Simulation summary

We ran r2SCAN meta-GGA on Pr3Ni4Ge4 (Immm) and found that its λe-ph is 0.55, its Σλ_ν/λ for the three lowest phonon branches (ν = 1–3) is 23 %, its superconducting transition temperature neglecting 4f magnetic moments is 1.5 K, its superconducting transition temperature from an anisotropic calculation without 4f moments is 1.6 K, its superconducting transition temperature from the McMillan equation without 4f moments is 1.6 K and its critical temperature Tc from the Allen–Dynes formula with the 4f electrons treated as nonmagnetic is 1.7 K.
We ran r2SCAN meta-GGA on Al3RhSc3Si2 (P-62m, #189) and found that its λe-ph is 0.29, its Σλ_ν/λ for the three lowest phonon branches (ν = 1–3) is 26 %, its SC transition temperature (Tc) is 0.00 K, its superconducting Tc from anisotropic theory is 0.00 K, its Sommerfeld constant γ including the electron-phonon factor (1 + λ) is 8.2 mJ/(K² mol of formula units) and its N_↑(EF) + N_↓(EF) is 0.30 per eV per atom.
When C40 niobium disilicide is calculated with r2SCAN meta-GGA, the λe-ph is 0.36, the Σλ_ν/λ for the three lowest phonon branches (ν = 1–3) is 23 %, the SC transition temperature (Tc) is 0.22 K, the superconducting Tc from anisotropic theory is 0.24 K, the McMillan Tc is 0.25 K and the Tc^AD is 0.25 K. Experimentally, it has a superconducting temperature of 0.13 K.
We ran PBEsol + SOC on A15 Nb3Te and found that its λe-ph is 0.58, its Σλ_ν/λ for the three lowest phonon branches (ν = 1–3) is 14 %, its SC transition temperature (Tc) is 2.9 K, its superconducting Tc from anisotropic theory is 3.0 K, its McMillan Tc is 3.1 K and its Tc^AD is 3.2 K. As measured, Nb3Te (Pm-3n) has a superconducting temperature of 2.5 K (A15).
We ran r2SCAN meta-GGA on LaPd4Sn2Y (P-6m2, #187) and found that its λe-ph is 0.44, its Σλ_ν/λ for the three lowest phonon branches (ν = 1–3) is 37 %, its SC transition temperature (Tc) is 0.35 K, its superconducting Tc from anisotropic theory is 0.33 K, its McMillan Tc is 0.40 K and its Tc^AD is 0.40 K.
When L12 Cu3Al (Pm-3m) is calculated with r2SCAN meta-GGA, the λe-ph is 0.28, the Σλ_ν/λ for the three lowest phonon branches (ν = 1–3) is 47 %, the SC transition temperature (Tc) is 0.00 K, the superconducting Tc from anisotropic theory is 0.00 K, the Sommerfeld constant γ including the electron-phonon factor (1 + λ) is 3.4 mJ/(K² mol of formula units) and the N_↑(EF) + N_↓(EF) is 0.28 per eV per atom.
When NbPd4 (I4/m, #87) is calculated with r2SCAN meta-GGA, the λe-ph is 0.29, the Σλ_ν/λ for the three lowest phonon branches (ν = 1–3) is 29 %, the SC transition temperature (Tc) is 0.00 K, the superconducting Tc from anisotropic theory is 0.00 K, the Sommerfeld constant γ including the electron-phonon factor (1 + λ) is 9.4 mJ/(K² mol of formula units) and the N_↑(EF) + N_↓(EF) is 0.62 per eV per atom.
When B2Fe5 (Cmmm, #65) is calculated with DFT (PBEsol), the minority-spin electron-phonon coupling constant λ is 0.44 and the minority-spin transport electron-phonon coupling constant is 0.44.
When YMgPd (P-62m) is calculated with r2SCAN meta-GGA, the λe-ph is 0.66, the Σλ_ν/λ for the three lowest phonon branches (ν = 1–3) is 27 %, the SC transition temperature (Tc) is 2.6 K, the superconducting Tc from anisotropic theory is 2.8 K, the McMillan Tc is 2.9 K and the Tc^AD is 3.0 K.
We ran r2SCAN meta-GGA on AsHfPd (P-62m, #189) and found that its λe-ph is 0.83, its Σλ_ν/λ for the three lowest phonon branches (ν = 1–3) is 34 %, its SC transition temperature (Tc) is 4.5 K, its superconducting Tc from anisotropic theory is 4.9 K, its McMillan Tc is 4.8 K and its Tc^AD is 5.0 K.
When MgP4Ru6 (P-6m2, #187) is calculated with r2SCAN meta-GGA, the λe-ph is 0.41, the Σλ_ν/λ for the three lowest phonon branches (ν = 1–3) is 40 %, the SC transition temperature (Tc) is 0.36 K, the superconducting Tc from anisotropic theory is 0.37 K, the McMillan Tc is 0.44 K and the Tc^AD is 0.45 K.
When Fe7Ni (Im-3m, #229) is calculated with DFT (PBEsol), the minority-spin electron-phonon coupling constant λ is 0.37 and the minority-spin transport electron-phonon coupling constant is 0.41.